Sr₃Al₂Sn₄ [No. 12] by DFT-r2SCAN → formation energy -0.56 eV/atom
Ba2ScSe4 [I4/mmm] by TM → formation energy -1.79 eV/atom
NbV₄Co [No. 216] by DFT-r2SCAN (remark: doubtful) → formation energy 0.18 eV/atom
FeTaTe3 [P21/m], spins ferromagnetic by r2SCAN+D3(BJ) (remark: doubtful: it includes the strain energy of another functional's geometry) → formation energy -0.30 eV/atom
LaCuZnGe₂ [No. 119] by PET-OMat-S (machine-learned potential) → formation energy -0.52 eV/atom
WMnFeZn [No. 216] by DFT-r2SCAN (remark: doubtful) → formation energy 0.17 eV/atom
ordered WTiS₂.₅Se₁.₅ [No. 156] by rev-vdW-DF2 → formation energy -0.93 eV/atom
Pt10CoNi [P2/m] by DFT-r2SCAN (remark: not the ground state) → formation energy -0.02 eV/atom
GaAl₂N₂As [No. 156] by DFT-HSE06 (remark: doubtful: it includes the strain energy of another functional's geometry) → formation energy -0.70 eV/atom
LiP₃O₈ [No. 12] by AM05 (remark: doubtful: it relaxed to a cell whose proportions differ from the given one's by over 8%) → formation energy -2.05 eV/atom
Y₄Ag₃Zn [No. 123] by DFT-r2SCAN → formation energy -0.37 eV/atom
NbCu₃ [No. 225] by PET-OMAD-S (machine-learned potential) → formation energy 0.09 eV/atom